Computed values

[revPBE+SOC] TiTaNbCo9 (P4mm), +2.4% biaxial strain in the (001) plane: density of states within about 0.4 eV of the Fermi energy = 1.160 states/eV per atom
[r²SCAN+rVV10] orthorhombic silver(II) fluoride, biaxial ε_∥ = +3%, (001) plane: density of states within about 0.4 eV of the Fermi energy = 0.461 states/eV per atom
[GGA-PBEsol] orthorhombic Fe3Ni5Pt8 (Amm2): density of states within about 0.4 eV of the Fermi energy = 1.188 states/eV per atom, degree of spin polarisation around E_F = -34.28 %, largest local spin magnetic moment μ_spin = 2.981 Bohr magnetons
[GGA-PBEsol] spinel V3O4, ε_biax = +2.4% in the (001) plane, all other strains zero: density of states within about 0.4 eV of the Fermi energy = 0.831 states/eV per atom, degree of spin polarisation around E_F = 65.52 %, largest local spin magnetic moment μ_spin = 2.052 Bohr magnetons, energy relative to the unstrained structure = 2.644 meV atom⁻¹, average in-plane stress (tensile positive) = 2.082 GPa
[GGA-PBE] tetragonal Ti3Ta3C4N2 (P4mm): density of states within about 0.4 eV of the Fermi energy = 0.358 states/eV per atom
[GGA-PBEsol] Ga7SbAs8 (Pm), on the lattice of Ga7AlAs8: density of states within about 0.4 eV of the Fermi energy = 0.198 states/eV per atom
[GGA-PBEsol] tetragonal ScHf3Al12 (P4mm), -1% uniaxial strain parallel to [001]: density of states within about 0.4 eV of the Fermi energy = 0.291 states/eV per atom
[r²SCAN+rVV10] trigonal TaTi3Se8 (P-3m1): density of states within about 0.4 eV of the Fermi energy = 0.325 states/eV per atom
[LDA] HfTiSe4 (P21/c), at 6 GPa: density of states within about 0.4 eV of the Fermi energy = 0.254 states/eV per atom
[GGA-PBE] hexagonal CuMgS2 (P-6m2): density of states within about 0.4 eV of the Fermi energy = 0.492 states/eV per atom, degree of spin polarisation around E_F = 7.95 %, largest local spin magnetic moment μ_spin = 0.161 Bohr magnetons
[vdW-DF2] monoclinic La2Ta2O9 (C2/m) (remark: doubtful): density of states within about 0.4 eV of the Fermi energy = 0.095 states/eV per atom
[WC] orthorhombic MnFe3Ni3Co (Pmm2), under 3 GPa: density of states within about 0.4 eV of the Fermi energy = 1.144 states/eV per atom, degree of spin polarisation around E_F = -34.26 %, largest local spin magnetic moment μ_spin = 2.886 Bohr magnetons
[LAK] orthorhombic Mg14SnSb (Amm2): density of states within about 0.4 eV of the Fermi energy = 0.379 states/eV per atom
[GGA-PBE] trigonal PbVCSn (P3m1): density of states within about 0.4 eV of the Fermi energy = 0.632 states/eV per atom
[GGA-PBE] monoclinic Ti3CN2 (P2_1/m), biaxial ε_∥ = -2%, (001) plane: density of states within about 0.4 eV of the Fermi energy = 0.351 states/eV per atom, energy relative to the unstrained structure = 14.87 meV atom⁻¹, average in-plane stress (tensile positive) = -12.32 GPa
[GGA-PBE] trigonal HfZr2N3 (P-3m1): density of states within about 0.4 eV of the Fermi energy = 0.261 states/eV per atom